Computed values

Task: estimate the PBEsol result for WRh8 in I4/mmm.
Answer: E_form -0.15 eV atom⁻¹

Task: estimate the WC result for Pd4Au3Al in I4/mmm (remark: doubtful: it includes the strain energy of another functional's geometry).
Answer: E_form -0.36 eV atom⁻¹

Q: What does TPSS give for Cs4Sn3PbBr12 in I4/m (remark: doubtful: it includes the strain energy of another functional's geometry)?
A: The E_form is -1.36 eV atom⁻¹.

Task: estimate the r²SCAN+D3(BJ)-ATM result for NbSn2Se5S in Cm.
Answer: E_form -0.60 eV atom⁻¹

Q: What does r²SCAN give for RuRh3 in Pm-3m?
A: The E_form is 0.04 eV atom⁻¹.

Q: What does MS-PBEl give for CuClI in P-1 (remark: doubtful: it includes the strain energy of another functional's geometry)?
A: The E_form is -0.26 eV atom⁻¹.

Q: What does PBEsol give for MgCd5Y3Ag3 in Imm2?
A: The E_form is -0.31 eV atom⁻¹.

Q: What does r²SCAN give for Cu2Au2InSb in Imm2?
A: The E_form is 0.03 eV atom⁻¹.

Task: estimate the MACE-MPA-0 (machine-learned potential) result for Mo2Ni in I4/mcm.
Answer: E_form 0.06 eV atom⁻¹

Q: What does PBEsol give for Pb2CrReO6 in Fm-3m (remark: doubtful)?
A: The E_form is -1.50 eV atom⁻¹.

Q: What does SevenNet-0 (machine-learned potential) give for VMoMnFeAl in R3m?
A: The E_form is -0.23 eV atom⁻¹.

Task: estimate the r²SCAN result for PtCu4Ni2 in P-1.
Answer: E_form -0.03 eV atom⁻¹

Q: What does HSE06+D3(BJ) give for Hf2Sn2S5Se3 in Pm?
A: The E_form is -1.13 eV atom⁻¹.

Task: estimate the LDA result for a freestanding sheet of Li2PtBr6 in P-31m (number of layers: 1) (remark: doubtful: it includes the strain energy of another functional's geometry).
Answer: E_form -1.15 eV atom⁻¹

Task: estimate the r²SCAN result for Ba2SiO4 in P21/m.
Answer: E_form -3.19 eV atom⁻¹
In the lab, Ba2SiO4 (Pnma) shows a formation enthalpy of -2287.8 kJ/mol (298 K).

Task: estimate the HSE06 result for TaNi2Al2Ge in I4/mmm.
Answer: E_form -0.47 eV atom⁻¹

Q: What does r²SCAN give for LiAl3Cu12 in Im-3m?
A: The E_form is -0.16 eV atom⁻¹.

Task: estimate the r²SCAN result for HgPb2Br4 in C2/m.
Answer: E_form -0.97 eV atom⁻¹

Task: estimate the HSE06 result for Cu4ZnAl in C2/m (remark: doubtful: it includes the strain energy of another functional's geometry).
Answer: E_form -0.14 eV atom⁻¹

Task: estimate the r²SCAN result for Ba3Sr2Ca in Cmmm.
Answer: E_form 0.03 eV atom⁻¹

Task: estimate the BEEF-vdW result for CrFe5Ni6 in C2/m (remark: doubtful: it includes the strain energy of another functional's geometry).
Answer: E_form 0.00 eV atom⁻¹

Q: What does r²SCAN+SOC give for Mg3CuAl3Ge2 in P-62m?
A: The E_form is -0.19 eV atom⁻¹.

Task: estimate the MACE-MPA-0 (machine-learned potential) result for La2Ru2Ir2As3P in C2 (remark: doubtful: it relaxed to a cell whose proportions differ from the given one's by over 8%).
Answer: E_form -0.83 eV atom⁻¹

Q: What does PET-OMat-S (machine-learned potential) give for TaV2Rh3Ni6 in C2/m?
A: The E_form is -0.32 eV atom⁻¹.